Compound; Case; Method; Remark; Result
hydroxylated m-HfO2(-111) slab with 2.3 singly coordinated and 2.3 bridge-bonded OH groups per nm² of surface; "O atom (in CH3O3S; bonded to S; accepting an H bond from O) of the adsorbed product of the step OH* + MeSO3H → O3SMe* + H2O, adsorption density 0.76 nm⁻²"; PBEsol ΔSCF on r2SCAN+rVV10 geometries; "not checked against measurements; the product may have lower forms"; O 1s XPS chemical shift from O bound to S in gas-phase methanesulfonic acid (MSA) -1.17 eV
a-InZnO (In:Zn = 1:5); "O atom (neighbours Zn at 1.89 Å (which has 4 O), Zn at 1.92 Å (4 O), Zn at 1.96 Å (4 O), Zn at 2.04 Å (5 O); 3.36 Å from the defect) at an O vacancy (charge +2; the missing O was bonded to 4 Zn; nearest metals Zn at 1.7 Å, Zn at 2.1 Å, Zn at 2.9 Å, Zn at 2.9 Å and Zn at 3.0 Å)"; HSE06 ΔSCF on r2SCAN geometries; "not checked against measurements; a learned potential made the glass; without the cell's charged background, about 0.2 eV higher per unit of positive charge"; XPS chemical shift ΔE_b of the O 1s level relative to its mean in the defect-free film -0.46 eV
(-111)-oriented monoclinic ZrO2 after surface hydroxylation (4.5 × 10¹⁴ OH/cm² in bridging sites); "O atom (in C2F3O2; bonded to C, and to Zr of the surface; one of 2 alike) of the adsorbed product of the step OH* + CF3COOH → O2CCF3* + H2O, adsorption density 0.75 nm⁻²"; HSE06 ΔSCF on r2SCAN+rVV10 geometries; "not checked against measurements; the product may have lower forms"; O 1s binding energy shift relative to O bonded to C in gas-phase CF3COOH -2.37 eV
amorphous InGaZnO_x (In/Ga/Zn molar ratio 2/2/1); O atom (neighbours Ga at 1.88 Å (which has 4 O), Ga at 1.90 Å (4 O), In at 2.12 Å (6 O)), no defects, quench #7; HSE06 ΔSCF on r2SCAN geometries; "not checked against measurements; a learned potential made the glass"; XPS chemical shift ΔE_b of the O 1s level relative to its mean in the defect-free film 0.61 eV
β-Si3N4(0001) with 6.0 F and 6.0 NH per nm²; "O atom (in C4H12HfO4; bonded to C and Hf; one of 2 alike) of reacted Hf(OMe)4 (turned into C4H12FHfO4 (with F from the slab, on Si)), adsorption density 0.67 nm⁻²"; r2SCAN ΔSCF on r2SCAN+rVV10 geometries; "not checked against measurements; other products may be lower"; "ΔBE(O 1s) vs. O bonded to C and Hf in Hf(OMe)4(g) -0.69 eV; initial-state part of the O 1s shift (relative to O bonded to C and Hf in gaseous Hf(OMe)4) 0.09 eV; final-state (screening) part of the O 1s shift (relative to O bonded to C and Hf in gaseous Hf(OMe)4) -0.78 eV"
ZnO (zinc oxide); Ta_Zn defect, charge +3, atom: O with 1 Ta at 1.90 Å and 3 Zn at 2.08 to 2.21 Å, 1.9 Å from the defect; HSE06 ΔSCF on r2SCAN geometries; such values missed their lab check; O 1s core-level shift (CLS) referenced to the ideal bulk crystal 2.29 eV
Ti3AlC(001)/m-HfO2(001)/Ti3AlC(001) stack; "added O atom (bonded to 6 Ti at 2.02 to 2.11 Å; 2.1 Å into the electrode from the electrode's outer plane) at O on C's site (2.1 Å into the electrode from the electrode's outer plane) in a stack"; LAK ΔSCF on r2SCAN geometries; "atoms' shifts narrowly missed their lab check; one small model of the interface; the stack's own moments are left out; the shift's zero is unsure by a few tenths of an eV; includes this model's interface dipole"; O 1s core-level shift relative to the mean binding energy 3 to 5.5 Å from the metal in defect-free monoclinic HfO2(001) 0.56 eV
SiO2 film on the Si(110) substrate; "O atom (bonded to 2 Si at 1.61 Å with an angle of 145°; 3.5 Å from the defect's centre; 5.0 Å into the amorphous SiO2 from the interface) at an O vacancy (charge 0; 3.4 Å into the amorphous SiO2 from the interface) in a stack"; PBEsol ΔSCF on HSE06 geometries; "atoms' shifts narrowly missed their lab check; one small model of the interface"; "O 1s BE shift (reference: mean peak position inside the amorphous SiO2, defect absent) -0.19 eV; O 1s core-level shift in the initial-state approximation, relative to the average for atoms inside the amorphous SiO2 in the absence of the defect -0.09 eV; final-state shift ΔE_FS(O 1s) vs. the mean line inside a-SiO2 without the defect -0.10 eV"
rutile tin dioxide; N_O–H_i pair, charge 0, atom: O with 3 Sn at 2.04 to 2.08 Å, 2.7 Å from the defect; r2SCAN ΔSCF; such values missed their lab check; "O 1s core-level shift (CLS) referenced to the ideal bulk crystal -0.16 eV; initial-state component of the oxygen 1s XPS chemical shift, referenced to the defect-free host -0.13 eV; final-state term of the O 1s CLS (referenced to the defect-free bulk) -0.03 eV"
a-InZnO (In:Zn = 1:3); O atom (neighbours Zn at 1.98 Å (which has 4 O), In at 2.12 Å (5 O), In at 2.13 Å (5 O), In at 2.31 Å (6 O)), no defects, quench #2; LAK ΔSCF on r2SCAN geometries; "not checked against measurements; a learned potential made the glass"; XPS chemical shift ΔE_b of the O 1s level relative to its mean in the defect-free film -0.31 eV
monoclinic-phase (001) HfO2 on top of a-SiO2; "O atom (bonded to 2 Hf at 1.91 to 1.99 Å with an angle of 158°; 2.6 Å from the defect's centre; 0.6 Å into the monoclinic HfO2 from the interface) at an O vacancy with added 2 H (charge -2; 1.2 Å into the monoclinic HfO2 from the interface) in a stack"; PBEsol ΔSCF on HSE06 geometries; "atoms' shifts narrowly missed their lab check; one small model of the interface"; "O 1s core-level shift (CLS) referenced to the same atom in the defect-free cell -0.87 eV; O 1s ΔBE, initial-state part (with defect minus without, same atom) -0.67 eV; final-state term of ΔE_B(O 1s) relative to the same atom in the defect-free model -0.20 eV"
amorphous InGaZnO4; O atom (of those within 4 Å) whose 1s level changes most at an O vacancy (charge +2); r2SCAN ΔSCF; "not checked against measurements; a learned potential made the glass; without the cell's charged background, about 0.2 eV higher per unit of positive charge; some sites include a lasting rearrangement of the glass"; "O 1s XPS binding energy shift from the oxygen average of the defect-free film, mean of the 6 sites coordinated to 3 In and 1 Ga 0.21 eV; O 1s XPS binding energy shift from the oxygen average of the defect-free film, mean of the 4 sites coordinated to 3 In and 1 Zn 0.21 eV; O 1s XPS binding energy shift from the oxygen average of the defect-free film, mean of the 6 sites coordinated to 1 In and 2 Ga 0.54 eV; site-averaged O 1s CLS in 1 In + 1 Ga + 1 Zn coordination (6 sites, site BE minus mean O BE in the defect-free film) 0.32 eV; site-averaged O 1s CLS in 1 In + 1 Ga + 2 Zn coordination (9 sites, site BE minus mean O BE in the defect-free film) 0.63 eV; O 1s XPS binding energy shift from the oxygen average of the defect-free film, mean of the 3 sites coordinated to 1 In and 2 Zn -0.11 eV"
alpha-quartz silica; C_i defect, charge +2, atom: O with 1 C at 1.28 Å and 1 Si at 1.73 Å, 1.3 Å from the defect; PBEsol ΔSCF on r2SCAN geometries; "such values missed their lab check; metastable, as the same atoms form a lower defect"; O 1s core-level shift (CLS) referenced to the ideal bulk crystal 3.68 eV
HfO2/SiO2 on Si(001) (model 2); "O atom (bonded to 2 Si at 1.61 to 1.63 Å with an angle of 137°; 3.0 Å into the amorphous SiO2 from the SiO2/HfO2 interface nearest the channel's lower face) in a stack"; PBEsol ΔSCF on HSE06 geometries; "atoms' shifts narrowly missed their lab check; one small model of the interface"; "ΔBE(O 1s) vs. the interior mean of the a-SiO2 on the channel's top surface -0.44 eV; oxygen 1s chemical shift excluding final-state screening, referred to the average photoemission line inside the amorphous SiO2 on the upper surface of the channel -0.52 eV; final-state contribution to the O 1s core-level shift relative to the mean line inside the amorphous SiO2 on the upper face of the channel 0.08 eV"
bixbyite indium(III) oxide; F_O–Mg_In pair, charge 0, on the In site with 6 O at 2.18 Å, atom: O with 1 Mg at 2.06 Å and 3 In at 2.11 to 2.21 Å, 2.1 Å from the defect; PBEsol ΔSCF on r2SCAN geometries; such values missed their lab check; O 1s core-level shift (CLS) referenced to the ideal bulk crystal -0.32 eV
amorphous InGaZnO_x (In/Ga/Zn molar ratio 3/2/1); "O atom (neighbours In at 2.08 Å (which has 4 O), In at 2.10 Å (6 O), In at 2.11 Å (5 O), In at 2.23 Å (6 O); 2.82 Å from the defect) at an O vacancy (charge +2; the missing O was bonded to 4 In; nearest metals In at 2.4 Å, In at 2.6 Å, In at 2.6 Å, In at 2.7 Å and Ga at 3.8 Å)"; LAK ΔSCF on r2SCAN geometries; "not checked against measurements; a learned potential made the glass; without the cell's charged background, about 0.2 eV higher per unit of positive charge"; XPS chemical shift ΔE_b of the O 1s level relative to its mean in the defect-free film 0.00 eV